First-principles data

Formula, Symmetry, System, Functional, Calculated E_g (direct) [eV]
ZrSiC₂, R3m, uniaxial strain ε = +2.25% along [0001], HSE06@PBE, 1.714